Calculated properties

orthorhombic Ga1 S9 Sb1 Sm4 (space group Aea2)
functional: r²SCAN
quadrupole coupling size (Sb): 340 MHz
highest NQR line (Sb): 95.0 MHz